DFT results

HSE06 predicts that CNVW (space group Amm2) has a D(E) averaged from about 0.2 eV below to about 0.2 eV above E$_F$ of 0.083 states/eV per atom.

r2SCAN predicts that CoPdSi4 (space group R-3m) has a basal-plane ρ$_e$-ph at 300 K of 10.77 μΩ cm, a c-axis resistivity due to electron-phonon scattering at 300 K of 17.23 μΩ cm, an electron-phonon coupling strength λ of 0.277 and an electronic mean free path ℓ at 300 K of 15.66 nm.

PBEsol gives Ge$_3$PbSi$_3$Sn (space group Pm) (+0.8% (001) biaxial strain) (remark: without LO-TO splitting) an ω$_{max}$(Γ) of 349 1/cm.

MACE-MPA-0 (machine-learned potential) predicts that Ti2VMoN2 (space group Imm2) (-3% uniaxial strain along [001]) has a lowest zone-center optical phonon frequency (negative if imaginary) of 150.6 1/cm.

MACE-MPA-0 (machine-learned potential) predicts that SrAl2HfO6 (space group R3) (remark: without LO-TO splitting) has an ω$_{max}$(Γ) of 713 1/cm.

LDA gives HgMg$_2$Se$_3$TeZn (space group Pmm2) a direction-averaged hole mass m$_h$ (harmonic mean) of 0.239 mₑ, a VRH shear modulus G of 16.98 GPa, a modulus of elasticity (Hill average) of 46.02 GPa, an ω$_{max}$(Γ) of the simulation cell of 295.3 1/cm, a ΔE$_{mix}$ vs. Pmm2 Mg$_2$HgZnTe$_4$ and Pmm2 Mg$_2$HgZnSe$_4$ of 13.52 meV atom⁻¹ and a ν (Hill average) of 0.355.

PBEsol predicts that Ca$_2$CdO$_6$S (space group R$\bar{3}$) has a K$_0$ of 140 GPa.

r2SCAN+rVV10 gives Ge$_2$Sc$_2$Se$_5$ (space group R3m) a lowest zone-center optical phonon frequency (negative if imaginary) of 26.68 1/cm.

r2SCAN gives AsAuSn (space group P3m1) a D(E) averaged from about 0.2 eV below to about 0.2 eV above E$_F$ of 0.460 states/eV per atom and a Fermi-surface average of v$_F$ of 9.506 10⁵ m/s.

r2SCAN gives BIMg$_2$N$_2$ (space group C2/c) a ΔH$_f$ of -1.14 eV/atom.

PBEsol predicts that HgMg$_3$STe$_3$ (space group P3m1) has a lowest zone-center optical phonon frequency (negative if imaginary) of 20.94 1/cm.

PBEsol predicts that Sc2InAlN4 (space group Pm) has a VRH shear modulus G of 51.67 GPa, a modulus of elasticity (Hill average) of 138.3 GPa, a ν (Hill average) of 0.338, an aggregate compressional wave velocity V$_P$ of 6.862 km/s and a shear sound speed (polycrystalline) of 3.393 km/s.

vdW-DF gives SrTi2Ir3 (space group P4/mmm) (on the lattice of LaTi2Ir3) a theoretical VBM–CBM gap of 0.00 eV.

optB88-vdW gives CaMnSn (space group P4/nmm) a largest local magnetic moment (spin contribution) of 3.603 μ_B.

r2SCAN gives CMg$_2$ (space group Fm$\bar{3}$m) a ΔH$_f$ of 0.12 eV/atom.

r2SCAN predicts that Cd$_2$MgS$_3$ (space group Immm) (sheared by +3% between the [010] and [001] axes) has a strain energy of 2.292 meV atom⁻¹ and a stress in shear of 1.254 GPa.

PBEsol predicts that LaHS2 (space group P21/m) has a ΔH$_f$ of -1.46 eV/atom.

LDA predicts that Bi3O4I (space group P4/mmm) has a single-crystal elastic constant C13 of 40.36 GPa, a single-crystal elastic constant C33 of 80.98 GPa, a single-crystal elastic constant C44 of 31.51 GPa, a ν (Hill average) of 0.275, an aggregate compressional wave velocity V$_P$ of 3.680 km/s and a shear sound speed (polycrystalline) of 2.049 km/s.

HSE06 gives Ag$_3$O$_4$Sb (space group P$\bar{4}$3n) (-2% uniaxial strain parallel to [110]) (remark: doubtful) a theoretical direct gap E$_g$,dir of 0.851 eV.

SevenNet-l3i5 (machine-learned potential) predicts that Mg$_4$NiZn$_3$ (space group P4/mmm) (remark: doubtful: it relaxed to a cell whose proportions differ from the given one's by over 8%; without LO-TO splitting) has an ω$_{max}$(Γ) of 266 1/cm.

r2SCAN gives CaPbSn$_2$Te$_4$ (space group P2/m) (remark: doubtful) an electron band mass of 0.14 mₑ.

r2SCAN predicts that InNaS$_2$ (space group P3m1) has an electron band mass of 0.22 mₑ.

HSEsol predicts that Co$_3$Ir$_3$Ni$_2$Si$_4$ (space group I$\bar{4}$2m) has a D(E) averaged from about 0.4 eV below to about 0.4 eV above E$_F$ of 0.426 states/eV per atom, a VRH shear modulus G of 75.97 GPa, a modulus of elasticity (Hill average) of 205.7 GPa, an ω$_{max}$(Γ) of the simulation cell of 438.9 1/cm, a ν (Hill average) of 0.354 and an aggregate compressional wave velocity V$_P$ of 5.606 km/s.

PBEsol gives BiIS$_2$Zn (space group C2/m) (remark: doubtful: two programs disagree under PBEsol) an electron band mass of 0.61 mₑ.